DFT results

PBEsol ΔSCF on r2SCAN+rVV10 geometries run on β-Si₃N₄(0001) slab terminated by 6.0 NH₂ and 6.0 NH per square nanometer of surface, N atom (in C4H12NSi; bonded to 2 C and Si; accepting an H bond from N) of the adsorbed product of the step N-H* + SiMe2(NMe2)2 → N-SiMe2(NMe2)* + HNMe2, surface concentration Γ = 0.67 nm⁻² (remark: its lab check passed, but had no case like this; the product may have lower forms) finished: binding energy E_b of the nitrogen 1s level with respect to the vacuum level of the surface without adsorbates (calibrated to one measured line) = 402.81 eV, ΔE_B(N 1s) relative to the substrate line = 2.26 eV